First-principles data

Formula & Symmetry & System & Theory & CBM depth below vacuum [eV] \\
\hline
zirconium platinum selenide (ZrPtSe4) & C2/m, no. 12 & 2D form, 2 monolayers & rVV10 & 4.97 \\